Calculated properties

bcc Mo(110) / ThSi2-type LaSi2(100) junction, stacking from bottom to top, 26:3 coincidence cell, strain ≤ 1.4%, close-packed rows rotated by 7° from one crystal to the next; PBEsol + Landauer transport (remark: the same calculation in r2SCAN missed its lab check on sharp joins of pure metals; an idealized interface; a layer is distorted or partly rebuilt; a lower structure may exist); resistance-area product 2.46 fΩ m²; average electron reflection coefficient, incident from the bottom Mo 77.9 %; mean interface reflection probability for electrons from the upper LaSi2 53.1 %; Landauer conductance per unit area 0.2667 ×10¹⁵ S/m²
the hcp Ru(0001) / 7 atomic planes of N-terminated rock-salt TaN(111) / hcp Ru(0001) junction, listed from the bottom up, matched at 4:3:4 surface cells, strained by up to 0.3%, each crystal's close-packed rows turned from the last one's by 30° then 30°; LAK + Landauer transport (remark: the same calculation in r2SCAN missed its lab check on sharp joins of pure metals; an idealized interface; a form of nearly equal energy has another resistance; a layer is distorted or partly rebuilt); resistance-area product 58.2 fΩ m²; mean reflection coefficient for electrons 99.0 %; Landauer conductance per unit area 0.01702 ×10¹⁵ S/m²